We ran r²SCAN+rVV10 on monoclinic (P21/c) ZrO2 with Ti on 6.25% of the cation sites (clamped to the polar phase's (001) plane at +2% biaxial strain, in its own lowest orientation, one quasi-random Zr30Ti2O64 cell) and found that its beta angle of the monoclinic unit cell is 99.5 degrees, its volume per cation is 34.94 Å³ and its average in-plane stress (positive = tensile, negative = compressive) is 0.1 GPa.
We ran r²SCAN+rVV10 on monoclinic (P21/c) ZrO2 with Sn on 6.25% of the cation sites (stress-free, one quasi-random Zr30Sn2O64 cell) and found that its beta angle of the monoclinic unit cell is 99.0 degrees and its volume per cation is 35.03 Å³.
We ran r²SCAN+rVV10 on ZrO2:Si (6.25 cat%) in the monoclinic P21/c phase (Zr30Si2O64 SQS supercell, one configuration, matched to the polar phase's (001) plane at -2% biaxial strain, own lowest-energy orientation) (remark: the monoclinic phase is strongly distorted) and found that its beta angle of the monoclinic unit cell is 100 degrees, its volume per cation is 34.44 Å³ and its average in-plane stress (positive = tensile, negative = compressive) is -5.5 GPa.
When monoclinic (P21/c) ZrO2 with Sc on 9.38% of the cation sites and V on 9.38% of the cation sites (stress-free, one quasi-random Zr26Sc3V3O64 cell) is calculated with r²SCAN+rVV10, the beta angle of the monoclinic unit cell is 98.5 degrees and the volume per cation is 34.69 Å³.
When m-Hf0.5Zr0.5O2 (space group P21/c) with substitutional La at 6.25% of cation sites and F at 3.12% of anion sites (fully relaxed Hf15Zr15La2O62F2 supercell, one special quasi-random structure) is calculated with r²SCAN+rVV10, the beta angle of the monoclinic unit cell is 98.8 degrees and the volume per cation is 35.53 Å³.
We ran r²SCAN+rVV10 on monoclinic (P21/c) Hf0.5Zr0.5O2 with Ge on 6.25% of the cation sites and uncompensated vacancies on 3.12% of the O sites (stress-free, one quasi-random Hf15Zr15Ge2O62 cell) and found that its beta angle of the monoclinic unit cell is 98.7 degrees and its volume per cation is 34.77 Å³.
When monoclinic P21/c HfO2 co-doped with Sc (6.25%) and Nb (6.25%) on the cation sublattice (fully relaxed Hf28Sc2Nb2O64 supercell, one special quasi-random structure) is calculated with r²SCAN+rVV10, the beta angle of the monoclinic unit cell is 99.3 degrees and the volume per cation is 34.03 Å³.
When monoclinic (P21/c) Hf0.5Zr0.5O2 with Cr on 6.25% of the cation sites and compensating vacancies on 1.56% of the O sites (stress-free, one quasi-random Hf15Zr15Cr2O63 cell) is calculated with r²SCAN+rVV10, the beta angle of the monoclinic unit cell is 99.3 degrees, the volume per cation is 34.50 Å³ and the net spin magnetization per simulation cell (FM initial moments) is 6 Bohr magnetons.
When monoclinic (P21/c) ZrO2 with Ti on 3.12% of the cation sites (stress-free, one quasi-random Zr31TiO64 cell) is calculated with r²SCAN+rVV10, the beta angle of the monoclinic unit cell is 99.2 degrees and the volume per cation is 34.86 Å³.
When monoclinic (P21/c) Hf0.5Zr0.5O2 with Ti on 3.12% of the cation sites (stress-free, one quasi-random Zr16Hf15TiO64 cell) is calculated with r²SCAN+rVV10, the beta angle of the monoclinic unit cell is 99.2 degrees and the volume per cation is 34.49 Å³.
When Hf0.25Zr0.75O2:Ce (3.12 cat%) in the monoclinic P21/c phase (fully relaxed Zr24Hf7CeO64 supercell, one special quasi-random structure) is calculated with r²SCAN+rVV10, the beta angle of the monoclinic unit cell is 99.1 degrees and the volume per cation is 35.08 Å³.
When monoclinic P21/c Hf0.5Zr0.5O2 co-doped with In (6.25%) and Ta (6.25%) on the cation sublattice (fully relaxed Hf14Zr14In2Ta2O64 supercell, one special quasi-random structure) is calculated with r²SCAN+rVV10, the beta angle of the monoclinic unit cell is 99.1 degrees and the volume per cation is 34.55 Å³.
When P21/c ZrO2 with 18.8% of the cations replaced by Sb, charge-balanced by O vacancies at 4.69% site concentration (fully relaxed Zr26Sb6O61 supercell, one special quasi-random structure) is calculated with r²SCAN+rVV10, the beta angle of the monoclinic unit cell is 98.2 degrees and the volume per cation is 36.24 Å³.
We ran r²SCAN+rVV10 on monoclinic P21/c ZrO2 co-doped with La (3.12%) and Nb (3.12%) on the cation sublattice (fully relaxed Zr30LaNbO64 supercell, one special quasi-random structure) and found that its beta angle of the monoclinic unit cell is 98.9 degrees and its volume per cation is 35.22 Å³.
When HfO2:Sn (18.8 cat%) in the monoclinic P21/c phase (fully relaxed Hf26Sn6O64 supercell, one special quasi-random structure) is calculated with r²SCAN+rVV10, the beta angle of the monoclinic unit cell is 98.6 degrees and the volume per cation is 34.45 Å³.
We ran r²SCAN+rVV10 on Ga,Sc-codoped m-Hf0.5Zr0.5O2 (P21/c), 6.25% Ga and 6.25% Sc per cation site, compensating V_O on 3.12% of O sites (fully relaxed Hf14Zr14Ga2Sc2O62 supercell, one special quasi-random structure) and found that its beta angle of the monoclinic unit cell is 98.8 degrees and its volume per cation is 34.29 Å³.
When Si:HfO2 in the monoclinic P21/c structure at 6.25% cation substitution, the dopants filling consecutive adjacent cation planes normal to the polar phase's c axis (σ = 0, Hf30Si2O64 supercell) is calculated with r²SCAN+rVV10, the beta angle of the monoclinic unit cell is 99.2 degrees and the volume per cation is 34.04 Å³.
When P21/c Hf0.5Zr0.5O2 with 3.12% of the cations replaced by Co, charge-balanced by O vacancies at 1.56% site concentration (fully relaxed Zr16Hf15CoO63 supercell, one special quasi-random structure) is calculated with r²SCAN+rVV10, the beta angle of the monoclinic unit cell is 99.4 degrees, the volume per cation is 34.62 Å³ and the net spin magnetization per simulation cell (FM initial moments) is 3 Bohr magnetons.
When m-phase HfO2 (P21/c), Si dopant at 3.12% of cation sites, non-charge-compensated O vacancies at 1.56% of O sites (fully relaxed Hf31SiO63 supercell, one special quasi-random structure) is calculated with r²SCAN+rVV10, the beta angle of the monoclinic unit cell is 99.6 degrees and the volume per cation is 34.36 Å³.
When P21/c HfO2 with 6.25% of the cations replaced by Gd, charge-balanced by O vacancies at 1.56% site concentration (fully relaxed Hf30Gd2O63 supercell, one special quasi-random structure) is calculated with r²SCAN+rVV10, the beta angle of the monoclinic unit cell is 99.2 degrees and the volume per cation is 34.85 Å³.
We ran r²SCAN+rVV10 on Sr-doped m-ZrO2 (P21/c, 6.25% cation substitution, 3.12% of O sites vacant for charge compensation, dopants filling successive cation planes normal to the polar-phase c axis) (σ = 0, Zr30Sr2O62 supercell) and found that its beta angle of the monoclinic unit cell is 99.9 degrees and its volume per cation is 35.45 Å³.
We ran r²SCAN+rVV10 on monoclinic (P21/c) Hf0.5Zr0.5O2 with uncompensated vacancies on 6.25% of the O sites (stress-free, one quasi-random Hf16Zr16O60 cell) and found that its beta angle of the monoclinic unit cell is 98.8 degrees and its volume per cation is 34.25 Å³.
We ran r²SCAN+rVV10 on Y,Ti-codoped m-HfO2 (P21/c), 12.5% Y and 6.25% Ti per cation site, compensating V_O on 3.12% of O sites (fully relaxed Hf26Y4Ti2O62 supercell, one special quasi-random structure) and found that its beta angle of the monoclinic unit cell is 99.3 degrees and its volume per cation is 34.67 Å³.
When monoclinic (P21/c) Hf0.5Zr0.5O2 with Al on 6.25% of the cation sites, Ga on 6.25% of the cation sites and compensating vacancies on 3.12% of the O sites (stress-free, one quasi-random Hf14Zr14Al2Ga2O62 cell) is calculated with r²SCAN+rVV10, the beta angle of the monoclinic unit cell is 99.1 degrees and the volume per cation is 34.09 Å³.